Computed values

crystal; system; functional; remark; ε(+2/-2) above the valence band of orthorhombic-phase Hf0.5Zr0.5O2 [eV]
oxygen at an interstitial site near the junction of orthorhombic-phase Hf0.5Zr0.5O2(100) and amorphous SiO2; host a-SiO2, depth from interface 2: 1.0 Å, bonded neighbors: 1 O at q = +2, 1 Hf and 1 Si at q = -2; HISS; "one site in one model; includes a wider rearrangement of the stack; the defect moves or rebonds away from this site; its depth differs with its charge; the same calculation in HSE06 missed its lab check"; 2.91